Task: estimate the PET-MAD-S 1.6 (machine-learned potential) result for Al3GaP4S12Se4 (space group P1) (+1% biaxial strain in the (001) plane).
Answer: volume per atom 24.2 Å³/atom